{"formula": "SrGeO3", "sg": "C2/c", "case": "valence-band holes", "xc": "r2SCAN+SOC", "highest power factor over relaxation time (300 K) [×10¹⁰ W/(m K² s)]": 11, "highest power factor over relaxation time (600 K) [×10¹⁰ W/(m K² s)]": 14, "highest power factor over relaxation time (900 K) [×10¹⁰ W/(m K² s)]": 14}
{"formula": "RbAu(SeO4)2", "sg": "C2/m", "case": "mobile electrons", "xc": "r2SCAN+SOC", "Seebeck coefficient at 900 K (doping 1e+18 per cm³) [μV/K]": -774, "Seebeck coefficient at 900 K (doping 1e+19 per cm³) [μV/K]": -575, "Seebeck coefficient at 900 K (doping 1e+20 per cm³) [μV/K]": -376, "Seebeck coefficient at 900 K (doping 1e+21 per cm³) [μV/K]": -171}
{"formula": "AgHgSI", "sg": "P212121", "xc": "r2SCAN+rVV10", "vibrational free energy (50 K) [meV/atom]": 19, "vibrational free energy (100 K) [meV/atom]": 8, "vibrational free energy (200 K) [meV/atom]": -27, "vibrational free energy (298 K) [meV/atom]": -73, "vibrational free energy (600 K) [meV/atom]": -257, "vibrational free energy (1000 K) [meV/atom]": -562}
{"formula": "LaBiO4", "sg": "C2/c", "xc": "r2SCAN", "static dielectric constant": 17.4}
{"formula": "Ru4RhAl5", "sg": "P4/mmm", "xc": "r2SCAN", "phonon energy below which half of the resistivity at 77 K lies [meV]": 18}
{"formula": "Ca4P2Te", "sg": "I-42d", "xc": "r2SCAN and r2SCAN+rVV10", "static dielectric constant": 18.1}
{"formula": "defect chalcopyrite CdGa2S4", "xc": "r2SCAN", "rms displacement at 298 K (Cd, c) [Å]": 0.136, "rms displacement at 298 K (Cd, perpendicular to c) [Å]": 0.114, "rms displacement at 298 K (Ga, c) [Å]": 0.100, "rms displacement at 298 K (Ga, perpendicular to c) [Å]": 0.103, "rms displacement at 298 K (S, c) [Å]": 0.108, "rms displacement at 298 K (S, perpendicular to c) [Å]": 0.105}
{"formula": "BaNp(PO4)2", "sg": "C2/c", "xc": "r2SCAN", "volume [Å³/atom]": 13.2}